Ba2CaTeO6 in Fm-3m; MPB, on r²SCAN with the gap of HSE06; minimum wavelength for anomalous GVD in a waveguide 567 nm